First-principles data

## an isolated pair of neutral He and Mn atoms, lowest electronic state found, relative to the separate atoms
scalar-relativistic Hartree-Fock results
remark: not checked against measurements
interaction energy (0.05 Å apart): 10029.8 eV
interaction energy (0.07 Å apart): 6350.3 eV
interaction energy (0.1 Å apart): 3760.6 eV
interaction energy (0.125 Å apart): 2654.5 eV
interaction energy (0.15 Å apart): 1971.1 eV
interaction energy (0.2 Å apart): 1184.5 eV

## PH3/H/Si0.5Ge0.5(100)-(2×1) with 1 ML H, i.e. one H per surface dimer atom, not dissociated, surface concentration 0.82E14 cm-2
r2SCAN+rVV10 results
remark: one random arrangement of the alloy
shortest nonbonded distance from adsorbate P to surface H: 2.94 Å
largest change in P-H bond length on adsorption: -0.002 Å

## amorphous SiO2 with 4.1 OH per nm², carrying the product of O-H* + Ru(C6H6)(chd) → O-Ru(C6H6)(chd·H)*, reaction Ru(C6H6)(chd·H)* + H2 → RuH(C6H6)(chd·H)* + H* (with that H on an atom that held the fragment, and then RuC12H16 leaves to the gas), slab cell with a surface area of 1.45 nm²
r2SCAN+rVV10 results
remark: one patch of a glass that a learned potential made; the precursor's own reaction is doubtful; the reference surface relaxed to a lower form; the slab has a lower form
length of the new H-O bond in the product: 1.02 Å
length of the new Ru-H bond in the product: 1.61 Å

## gas-phase reaction ZnCl(NEtMe) → ZnHCl + MeN=CHMe
PBE0-D3(BJ) results
magnitude of the transition state's imaginary frequency: 746 cm-1
C-H distance in the transition state (breaking bond): 1.611 Å
Zn-N distance in the transition state (breaking bond): 2.002 Å
Zn-H distance in the transition state (forming bond): 1.693 Å